Computed values

Hf₂TiCu₂Zn₅ (P4/mbm, No. 127) by DFT-r2SCAN -> Ti quadrupolar coupling constant CQ (absolute value) 5.71 MHz, highest zero-field quadrupole resonance frequency of the Ti nuclei 1.22 MHz, zz component of the Cu electric-field-gradient tensor in its principal axis system -4.19 ×10²¹ V/m², EFG asymmetry parameter η at the Cu site 0.65, Cu quadrupolar coupling constant CQ (absolute value) 22.3 MHz, highest zero-field quadrupole resonance frequency of the Cu nuclei 11.9 MHz
NiS₂O₆F₂ (P3̄, No. 147) by r2SCAN+U+rVV10 -> avg. spin mag. moment per Ni (own + induced) 2 μB
Ba2MgPtAu (P4/nmm) by DFT-r2SCAN -> mean Bader atomic volume of barium 30.6 Å3, mean Bader atomic volume of magnesium 8.2 Å3, mean Bader atomic volume of platinum 41.0 Å3, mean Bader atomic volume of gold 48.8 Å3
rhodochrosite (MnCO₃) (R3̄c, No. 167) by r2SCAN+U -> zz component of the O electric-field-gradient tensor in its principal axis system 12.2 ×10²¹ V/m², EFG asymmetry parameter η at the O site 0.95, O quadrupolar coupling constant CQ (absolute value) 7.54 MHz, highest zero-field quadrupole resonance frequency of the O nuclei 2.01 MHz
Mn₂PtZn (F4̄3m, No. 216) by DFT-r2SCAN -> interband imaginary permittivity ε″ at 0.5 eV 42, interband imaginary permittivity ε″ at 0.75 eV 25, interband imaginary permittivity ε″ at 1 eV 12, interband imaginary permittivity ε″ at 1.25 eV 12, interband imaginary permittivity ε″ at 1.5 eV 15, interband imaginary permittivity ε″ at 2 eV 13
K₃PaV₂Se₆ (C2/m, No. 12) by r2SCAN+rVV10 -> volume per atom 25 Å³/atom
YIrGa₃ (P2₁/m, No. 11), Ir-193 Moessbauer spectrometry by DFT-r2SCAN -> chemical isomer shift of Ir relative to iridium metal 0.41 mm/s
LaO(NO₃) (Pmmn, No. 59) by DFT-r2SCAN -> electron effective mass along the a axis 5.3 mₑ, electron effective mass along the b axis 5.6 mₑ, conduction-band effective mass along c 8.2 mₑ